{"compound": "Cl(ads) on bare Rh(111), atomic adsorption", "system": "areal density of adsorbates: 1.01 nm⁻²", "method": "RPBE", "remark": "the same calculation in r2SCAN+rVV10 missed its lab check", "adsorption energy, negative when adsorption is favourable [eV]": -3.04, "ΔE_ads relative to ½ Cl₂(g) [eV]": -1.74}